With r²SCAN, we obtain for an O atom (bonded to 4 In; 3.26 Å from the defect) at an O vacancy holding two H (charge +2; as one H on metal and a hydroxyl; the missing O was bonded to 2 In and 1 Zn; nearest metals In at 2.1 Å, In at 2.1 Å, Zn at 2.6 Å, Zn at 3.6 Å and Zn at 3.6 Å) in amorphous InGaZnO4 with a low mass density of 5.53 g cm⁻³ (remark: not checked against measurements; a learned potential made the glass; without the cell's charged background, about 0.2 eV higher per unit of positive charge; with the core hole its sign may differ) an initial-state O 1s binding-energy shift (relative to its element's mean in the defect-free film) of 0.17 eV and an initial-state O 1s binding-energy shift (relative to the same atom without the defect) of 0.26 eV.